DFT results

HSE gives dolomite-type BaSnB2O6 a calculated band gap of 5.71 eV.

RPBE predicts that the (111) face of Ti2Ni-type PdMg2 has an adsorption energy of O by RPBE of -1.33 eV.

HSE gives SnPbTe2 [P4/mmm, tetragonal] a calculated least direct gap of 0.36 eV and a calculated band gap with spin-orbit coupling of 0.00 eV.

r²SCAN predicts that a dilute Al dopant in Ir3Co4 [Immm, orthorhombic] has a heat of solution of Al of -1.62 eV, a heat of solution of Al at saturation of 0.45 eV and a change of volume by one atom of Al of 3.5 Å³.

r²SCAN gives the (100) face of alpha-Nb2C [Pnma, orthorhombic] a work function of 3.35 eV.

r²SCAN predicts that the (311) face of Os2ZrSc [Fm-3m, cubic] has a surface energy of 2.49 J/m².

r2SCAN+rVV10 gives SnIn2ZnSb4 [I-42m, tetragonal] a density of 5.69 g/cm³, an energy above competing phases of 5 meV/atom and a cohesive energy of 2.84 eV/atom.

r2SCAN+rVV10 predicts that Sb4Se3S3 [P2_1/m, monoclinic] has a density of 5.16 g/cm³, an energy above competing phases of 1 meV/atom and a cohesive energy of 3.15 eV/atom.

r2SCANh predicts that Ga15Zn8SbO32 [R-3m, rhombohedral] has a volume of 10.5 Å³ per atom.

r²SCAN predicts that Ni5Mn2Ge [P4/mmm, tetragonal] has a net moment of 1.32 μB per atom.

HSE gives Zn2Sn2AsP3 [C2] a calculated least direct gap of 1.46 eV and a calculated band gap with spin-orbit coupling of 1.41 eV.

HSE gives Mn2CaSb2 [P-3m1, trigonal] a calculated band gap of 0.87 eV.

r²SCAN gives the (100) surface of Ag2GeS3 [Cmc21] an ionization potential of 5.90 eV.

HSE predicts that Cu4Rh3SbS8O32 [C2/m, monoclinic] has a volume of 13.8 Å³ per atom.

r2SCAN+D4 gives AlSiS [R-3m, rhombohedral] a shear modulus of 26 GPa and a Young's modulus of 64 GPa.

r2SCAN+U gives NiLiBO3 [C2/c, monoclinic] a largest atomic moment of 1.69 μB, a magnetisation of 0.00 T and a lead of parallel spins over the best other order of -3 meV per magnetic atom.